Sr$_2$Ag$_6$Ga$_3$ in R$\bar{3}$c, no. 167 | r²SCAN | density of states at the Fermi energy: 0.27 per eV per atom
La$_3$CuSnS$_7$ in P6$_3$, no. 173 | r²SCAN | magnitude of the Cu quadrupole coupling constant: 42.1 MHz | highest nuclear quadrupole resonance frequency of copper: 21.1 MHz | electric field gradient (EFG) V$_{zz}$ at tin nuclei: -3.29 ×10²¹ V/m² | quadrupole asymmetry parameter for tin: 0.00
Fr$_2$NaCeBr$_6$ in Fm$\bar{3}$m, no. 225 | r²SCAN+U | magnitude of the Ce spin magnetic moment with spin-orbit coupling: 0.99 μ_B | total spin moment M$_{spin}$ with spin–orbit coupling (SOC): 0.99 μB per formula unit
Mg$_5$RhCu$_4$ in P4/mmm, no. 123 | r²SCAN | formation enthalpy: -0.16 eV per atom
SrRuSn$_3$ in I4mm, no. 107 | r²SCAN | mean Bader basin volume V$_{Bader}$ of Sr: 20.4 Å^3 | mean Bader basin volume V$_{Bader}$ of Ru: 24.4 Å^3 | mean Bader basin volume V$_{Bader}$ of Sn: 28.2 Å^3
Cs$_3$Cd$_2$InBr$_8$ in P$\bar{3}$m1, no. 164 | r²SCAN+rVV10 | formation enthalpy: -1.40 eV per atom
NbVMo3 in Cmcm | r²SCAN | L*: 83 | a*: -1 | b*: 1 | chroma (C*$_{ab}$): 2
Au$_2$Be in I4/mmm, no. 139 | r²SCAN | ε″ (interband, 0.5 eV): 44 | ε″ (interband, 0.75 eV): 36 | ε″ (interband, 1 eV): 32 | ε″ (interband, 1.25 eV): 20 | ε″ (interband, 1.5 eV): 9.1 | ε″ (interband, 2 eV): 3.9
Sr$_3$Ni$_2$Ga$_3$ in C2/m, no. 12 | r²SCAN | L*: 79 | a*: -2 | b*: 4 | chroma (C*$_{ab}$): 5
Cr3Rh4Si in I4/mmm | r²SCAN+SOC | local orbital moment on Rh for spin quantisation along the c axis: 0.007 μ_B | orbital moment of Rh for a-axis magnetisation: 0.007 μ_B
SrCa$_3$Mn$_2$O$_8$ in P4mm, no. 99 | r²SCAN+U | formation enthalpy: -2.76 eV per atom
Ba$_3$Sr$_2$Ca$_2$ in C2/m, no. 12 | r²SCAN | formation enthalpy: 0.02 eV per atom
LiTl$_3$Mn$_2$Br$_9$ in P$\bar{3}$m1, no. 164 | r²SCAN+U+rVV10 | average partial charge on lithium by Bader partitioning: 0.90 e | average partial charge on thallium by Bader partitioning: 0.76 e | average partial charge on manganese by Bader partitioning: 1.40 e | average partial charge on bromine by Bader partitioning: -0.67 e
Co$_2$PdGa$_3$ in P4/mmm, no. 123 | r²SCAN | small-sphere absorption in water over the 400–700 nm range: 18 μm²/μm³ | small-sphere absorption in water over the 700–1350 nm range: 10 μm²/μm³
C4H12AuN in P4/nmm | r²SCAN+rVV10 | hole effective mass in the ab plane: 2.3 m0 | m*$_h$,∥c: 1.8 m0
Ca$_3$Y$_5$Se$_8$ in R$\bar{3}$m, no. 166 | r²SCAN | C11: 126 GPa | C12: 35.2 GPa | C13: 51.5 GPa | C33: 110 GPa | C44: 60.6 GPa | C14: -22.6 GPa
In$_3$Te$_4$ in C2/m, no. 12 | r²SCAN+rVV10 | computed fundamental gap including spin–orbit effects: 0.00 eV
La$_2$Ru$_2$Ge$_2$B in C2/m, no. 12 | r²SCAN | average volume per atom: 20.1 A^3/atom
TiMo(PO4)3 in R3c | r²SCAN+U | DOS effective mass m$_d$* of the conduction band: 9.7 m0 | CB effective density of states at 300 K: 7.6e+20 per cm³ | gap to the next-higher conduction band in the same spin channel: 0.00 eV | effective hole mass for density of states calculations: 14 m0 | hole effective density of states (Nv) at 300 K: 1.3e+21 per cm³ | E(VB) − E(VB−1) in the spin channel of the valence-band maximum: 0.94 eV
TaNiRuZn in I$\bar{4}$m2, no. 119 | r²SCAN | ε$_1$ at 633 nm: 12 | imaginary part of the dielectric function at 633 nm: 27
InSnF$_3$ in Cm, no. 8 | r²SCAN+rVV10 | in-plane effective electron mass m*$_e$,∥: 0.65 m0 | DOS effective mass m$_d$* of the conduction band: 1.7 m0 | CB effective density of states at 300 K: 5.7e+19 per cm³ | energy offset of the second conduction band from the first: 0.99 eV | m$_h$*: 0.73 m0 | in-plane effective mass of holes: 0.92 m0
Pt$_2$RhSb in Cmmm, no. 65 | r²SCAN | unscreened Drude plasma energy: 3.55 eV | minimum unscreened plasma energy over polarizations: 2.92 eV | lowest plasmon energy ħω_pl: 22.56 eV | solar absorptivity of the opaque material: 42 % | visible light transmission (VLT) through a 10 nm film: 11 % | spectral extent of optical hyperbolicity: 0.00 eV
SrLaTi2O6 in Pc | r²SCAN+U | electron effective mass: 1.10 m0
Ca$_3$Pt$_2$Zn$_4$ in C2/m, no. 12 | r²SCAN | unscreened Drude plasma energy: 4.26 eV | minimum unscreened plasma energy over polarizations: 3.40 eV | lowest plasmon energy ħω_pl: 11.30 eV | −ε$_1$/ε$_2$ at 633 nm: 0.54 | solar absorptivity of the opaque material: 35 % | visible light transmission (VLT) through a 10 nm film: 34 %